Simulation summary

Calculations on a F self-interstitial (Fᵢ) in calcium fluoride in Fm-3m (defect charge of -1) with r²SCAN yield an atoms-in-molecules (AIM) charge of one fluorine atom 0.0 Å from the defect's center of -0.84 e, a q_Bader(F) averaged over 8 atoms 2.5 Å from the defect center of -0.84 e, a q_Bader(Ca) averaged over 6 atoms 2.6 Å from the defect center of 1.70 e and an atoms-in-molecules (AIM) charge of one fluorine atom 4.5 Å from the defect's center of -0.85 e.

Calculations on a slab model of the orthorhombic Pca21 HfO₂ (101) surface (free-standing, 4 cation layers) (polarization along the c axis, (1×2) surface cell, 1 O²⁻ added to the positive side and 1 removed from the negative side per 73 Å²) with LDA on r2SCAN+rVV10 geometries (remark: not checked against measurements; it may have no barrier to the lower form; only metastable) yield a surface energy σ (mean of both faces) of 2.0 J/m2, a total energy relative to the bulk m-phase (P21/c) of 1185.0 meV per cation, a total-energy difference from the pristine slab per charge pair introduced at the surfaces (negative = stabilizing) of -0.165 eV and a vacuum level offset ΔE_vac (positive polar face minus negative polar face) of 0.00 eV.

With LAK on r2SCAN geometries, we obtain for an O atom (bonded to 2 In and 1 Ga at 1.87 to 2.15 Å) in amorphous InGaZnO4 of low density (5.24 g/cm³) (defect-free, quenched sample 6) (remark: such values missed their lab check; a learned potential made the glass) a ¹⁷O quadrupolar coupling constant C_Q of 3.96 MHz.

Calculations on interstitial Cl in Ti5Si3 in P63/mcm with GGA-PBEsol (remark: not checked against measurements) yield a formation energy relative to the most stable Cl site in the extreme Ti-rich limit, where a native defect has zero formation energy of 0.00 eV, a formation energy relative to the most stable Cl site in the extreme Si-rich limit, where a native defect has zero formation energy of 0.00 eV and an E_f − E_f,min for Cl sites at mid-range chemical potentials of 0.00 eV.

With r²SCAN, we obtain for Ba₅Pb₃ in I4/mcm (DFT-r2SCAN optimised crystal structure) (remark: the structure isn't fully relaxed; its Fermi surface is small, so slight doping could change this greatly) a Fermi velocity averaged over the Fermi surface of 2.92 ×10⁵ m/s.

Calculations on an ordered monolayer of the alcohol C8H18O (R-OH → RO* + ½ H2, R = octyl) on (0001) face of bare cobalt (2-molecule cell, 5.44 molecules/nm²) with rev-vdW-DF2 (remark: this kind of calculation missed its lab check; such tilts were far too large) yield an average tail tilt angle from the surface normal of 22.5 degrees.

With CCSD(T)//ωB97X-D3(BJ), we obtain for the gas-phase dissociative ionization e⁻ + InH2(iPr) → InH2⁺ + iPr + 2 e⁻ (remark: not checked against measurements) a thermodynamic threshold (T = 0 K) of 9.04 eV.

With r2SCAN-D4//ωB97X-D3(BJ), we obtain for the O₂CH⁺ (isomerized) + Ca + 2e⁻ channel in electron-impact ionization of gas-phase Ca(O₂CH) (remark: not checked against measurements) a thermodynamic threshold (T = 0 K) of 12.62 eV.

Calculations on the reaction Rh(hfac)(CO)* → Rh(hfac)* + CO* on Rh(211) (hfac: hexafluoroacetylacetonate) with harmonic transition-state theory on rev-vdW-DF2 (remark: this method missed its lab check on barriers) yield a log10 k_fwd (s⁻¹) at 200 °C of 11.4, a log10 k_fwd (s⁻¹) at 300 °C of 11.7, a log10 k_fwd (s⁻¹) at 400 °C of 11.9 and a log₁₀(k_−1/s⁻¹), reverse step, per site with θ = 1 for each reacting adsorbate, T = 300 °C of 10.9.

With optB88-vdW//rev-vdW-DF2, we obtain for W(CH₃NCH₂)* dissociation to W* + CH₃NCH₂* over the Si-terminated tetragonal WSi₂(112) slab (remark: this method puts whole depositions too far uphill; the surface itself rearranges) a ΔE_rxn (species adsorbed separately) of 0.93 eV.

With rev-vdW-DF2, we obtain for the reaction CH3O* + NH3* → CH3OH* + NH2* on N-terminated ε-TaN(10-11) (remark: not checked against measurements) a ΔE_rxn (species adsorbed separately) of 0.58 eV.

Calculations on the reaction MoF6 → MoF5* + F* at a full inhibitor layer of trimethoxy(propyl)silane (bound by Si(nPr)(OMe)3 → SiC5H13O2* + CH2O* + ½ H2; 2.0 per nm²) on bare tungsten(110) (1.48 nm² supercell, gas pressure 10 Pa) with transition-state theory on optB88-vdW//r2SCAN+rVV10 (remark: not checked against measurements; from a constrained structure, not a true saddle; the adsorbed precursor is ionized, so this holds only at about one per cell; the inhibitors move aside, over an unknown barrier; the product can fall back, so it assumes a further step that takes 1 s; with estimated vibrations) yield a log10 of the site-normalized net reaction rate in s⁻¹ at 250 °C, with competing channels neglected of 3.3, a log10 of the site-normalized net reaction rate in s⁻¹ at 400 °C, with competing channels neglected of 2.3 and a log10 of the site-normalized net reaction rate in s⁻¹ at 550 °C, with competing channels neglected of 1.6.

With harmonic transition-state theory on r2SCAN+rVV10//rev-vdW-DF2, we obtain for CH₂CH* → C₂H₂* + H* on C49 TiSi₂(021) (Si-terminated, a < c < b setting) (remark: the same calculation in rev-vdW-DF2 missed its lab check on barriers) a log10 k_fwd (s⁻¹) at 200 °C of 6.2, a log10 k_fwd (s⁻¹) at 300 °C of 7.4, a log10 k_fwd (s⁻¹) at 400 °C of 8.2 and a log₁₀(k_−1/s⁻¹), reverse step, per site with θ = 1 for each reacting adsorbate, T = 300 °C of 7.4.

With r2SCAN + a Boltzmann size-effect model, we obtain for B2 rhodium aluminide (Fuchs–Sondheimer p = 0, no grain-boundary scattering, averaged over orientations) (remark: not checked against measurements; its bulk resistivity comes from a calculation that missed its lab check) a square-wire resistivity at 295 K and 5 nm linewidth of 39.1 uOhm cm, a square-wire resistivity at 295 K and 10 nm linewidth of 22.4 uOhm cm, a square-wire resistivity at 295 K and 20 nm linewidth of 13.7 uOhm cm and a square-wire resistivity at 295 K and 50 nm linewidth of 8.14 uOhm cm.

With LAK + Boltzmann transport with a constant mean free path, we obtain for L12 ScIr₃ in Pm-3m (DFT-r2SCAN optimised crystal structure) (remark: not checked against measurements) a Δρ_⊥/ρ_0 (orbital, averaged over three axes, Bλ = 100 T·nm) of 1.3 %, a Δρ_⊥/ρ_0 (orbital, averaged over three axes, Bλ = 1000 T·nm) of 34 %, an ordinary (orbital) longitudinal magnetoresistance averaged over three axes at a field–mean-free-path product of 100 T nm of 0.71 % and an ordinary (orbital) longitudinal magnetoresistance averaged over three axes at a field–mean-free-path product of 1000 T nm of 11 %.

Calculations on gaseous Al(NMe2)(OiPr)2 with PBE0-D3(BJ) yield a dipole moment of 1.03 D, a highest occupied molecular orbital eigenvalue, ε_HOMO of -6.17 eV, a calculated HOMO–LUMO gap of 5.84 eV, a ZPE of 734.5 kJ/mol, a standard molar entropy S°_m(298 K) of 548 J/(mol K) and a harmonic wavenumber of the most intense infrared absorption of 1213 cm-1.

Calculations on the etch step (*Si)SiBr3 → *SiBr + SiBr2(g) (SiBr2 leaving; once the site has reacted with 2 HBr) on Si(100)-(2×1), with one H on each dimer atom (1.18 nm² cell) with r2SCAN+rVV10 (remark: its k-points omit Γ, so the gap may be too wide) yield a calculated pre-reaction bandgap of the thin slab with surface states of 1.80 eV.

With ωB97M-V/SMD//B3LYP-D4, we obtain for the second transition state in the aqueous cleavage of the Si-H bond of Si(OSiH3)3-H (a cluster model of silicon's native oxide) by H2F3⁻ (3 further explicit waters, etchant at 1 mol/L, associative path; at this point: Si-F forms and H transfer) a WBI of the Si–H bond to the leaving group of 0.79, an IAO partial charge of the central Si of 1.63 e, a q_IAO(leaving H) of -0.26 e and a Wiberg index of the developing Si···F bond of 0.15.

Calculations on substitutional Al at a Si dangling-bond site back-bonded to three N atoms near the SiO₂/Si₃N₄ interface (2.0 angstroms inside the Si₃N₄ (amorphous) from interface 1) with HSE (remark: one site in one model; this method missed its lab check) yield a Fermi level above the amorphous Si₃N₄ VBM at which charge states 0 and -1 have equal formation energy of 3.20 eV.

With harmonic transition-state theory on rev-vdW-DF2, we obtain for the reaction Ti(N(CH3)2)2* → Ti(CH3NCH2)(N(CH3)2)* + H* on Al-terminated Al3Ti(110) (remark: this method missed its lab check on barriers; the program warned about an electronic state; the barrier may be too low, as DFT didn't follow the whole path) a log₁₀(k_−1/s⁻¹), reverse step, per site with θ = 1 for each reacting adsorbate, T = 300 °C of 10.5.

Calculations on the reaction Mo(CO)5* + H2 → Mo(CO)4(H2)* + CO on hydroxylated monoclinic ZrO2(-111), with 4.5 bridging OH per nm², carrying the product of Mo(CO)6 → Mo(CO)5* + CO (1.33 nm² supercell, gas pressure 10 Pa) with transition-state theory on rev-vdW-DF2//r2SCAN+rVV10 (remark: not checked against measurements; the ligand could probably leave far faster unaided) yield a base-10 logarithm of the unimolecular rate constant from the adsorbed state in s⁻¹ at 250 °C of 2.7.

Calculations on the isolated neutral Ge–Y diatomic system (lowest-lying state found, central collision (b = 0), energy in the centre-of-mass frame) with scalar-relativistic LDA (remark: not checked against measurements) yield a distance of closest approach at 1000 eV of 0.613 Å and a distance of closest approach at 3000 eV of 0.432 Å.

Calculations on Gd in place of Zr at the 180° domain wall on (010) in polar orthorhombic (Pca21) ZrO2 (with the tetragonal pattern kept and the polar layers in register, charge -1, defect at (0, 0, 0) of the non-polar parent's cell, one defect per 54 Å² of wall, wall moving with oxygen staying in its cation tetrahedron) with HSE06 on r2SCAN+rVV10 geometries (remark: not checked against measurements; the wall slides freely from some places; uncorrected for its images' field, which can attract the wall) yield an activation energy of the single wall step that crosses the defect, taken in the easier direction of 0.089 eV, a ΔE‡ of the domain-wall step through the defect, harder direction of 0.195 eV, an overall energy barrier for the domain wall to pass the defect, easier direction of 0.241 eV and an overall barrier to wall passage through the defect, higher-barrier direction of 0.314 eV.

With r2SCAN+rVV10, we obtain for the reaction Si-O + HF → Si-F + H-O of one molecule with one Si-O bond in low-density amorphous SiO₂ (for one representative 1.62 Å Si–O bond, attacked Si coordinated by 4 O, leaving O by 2 Si, Si–O–Si angle 129°) (remark: not checked against measurements; the glass is a bond-switching model) an E(pre-reaction complex) − E(empty glass) − E(free molecule) of -0.45 eV.

Calculations on gaseous TaO2Br (name: bromodioxotantalum) with binary-encounter-Bethe (BEB) theory on Hartree-Fock orbitals with an ωB97M-V threshold (remark: not checked against measurements; Hartree-Fock's electronic state may differ from DFT's) yield a Maxwellian-averaged ionization rate coefficient at an electron temperature of 2 eV of 1.7e-16 m³/s, a Maxwellian-averaged ionization rate coefficient at an electron temperature of 3 eV of 1.7e-15 m³/s, a Maxwellian-averaged ionization rate coefficient at an electron temperature of 5 eV of 1.2e-14 m³/s and a Maxwellian-averaged ionization rate coefficient at an electron temperature of 10 eV of 6.8e-14 m³/s.

Calculations on surface dissociation of adsorbed B2 to 2 adsorbed B atoms on the silicon-terminated (10-12) facet of NbSi₂ with r2SCAN+rVV10//rev-vdW-DF2 (remark: not checked against measurements) yield a ΔE_rxn (species adsorbed separately) of -0.73 eV.

Calculations on the gas-phase reaction CoCp(CO) + SiF(OH)(OSiH3)2 → CoH(OSiF(OSiH3)2)Cp(CO) (second reactant: a molecular model of a silanol beside a fluoride; surface modeled: silica) with ωB97X-D3(BJ) yield an entropy of activation at 298 K and 1 bar relative to the separated reactants on the triplet path of -198.8 J/(mol K) and a ZPE(TS) − ZPE(separated reactants) for the triplet channel of -8.9 kJ/mol.

With PBE0-D3(BJ)//ωB97X-D3(BJ), we obtain for the gas-phase dissociative electron attachment e⁻ + PCl2(OEt) → PCl(OEt)⁻ + Cl (remark: not checked against measurements) a thermodynamic threshold (T = 0 K) of 2.57 eV.

With r2SCAN-D4//ωB97X-D3(BJ), we obtain for the reactant-side complex (gas-phase oxidative addition, NiCl₂ + HCl → NiHCl₃) (spin multiplicity 3) (remark: not checked against measurements) a relative enthalpy at 298 K (vs. separated reactants) of -36.2 kJ/mol.

Calculations on PCl₃ on clean NiSi(010) (Pnma setting, b the shortest axis) (molecular adsorption, coverage 0.89 nm⁻²) with r2SCAN+rVV10 (remark: the thin slab distorts; the surface is metastable, as it has a lower form; at best metastable, as a reacted form is lower in r2SCAN+rVV10) yield a net Bader charge of the adsorbate of -1.02 e and a change in surface work function due to the adsorbate of 0.27 eV.

Calculations on CH₂CCH adspecies on the Si-terminated (011) surface of IrSi (cell axes b < a < c) with rev-vdW-DF2 yield a net Bader charge of the adsorbate of -1.43 e, a work function shift on adsorption at 1 adsorbate per 1.57 nm² of -0.20 eV and an ω_max of the adsorbate (harmonic) of 3113 cm-1.

With GGA-PBEsol, we obtain for HfO₂ (Pca2₁) doped with Ce at 6.25% of the cation sublattice ((001)-oriented film at -1% biaxial strain, single Hf₃₀Ce₂O₆₄ special quasirandom structure) (remark: not checked against measurements) an average low-frequency dielectric constant at constant strain of 22.7, an ε_⊥ (static, normal to the film plane, fixed strain) of 23.4, a tr(ε_∞)/3 of 5.32, an ε_aa(0) at fixed strain, a being the long axis of 20.2, a static dielectric constant along b at fixed strain of 24.5 and a static dielectric tensor component ε_33 at fixed strain, with 3 along the polar axis c of 23.4.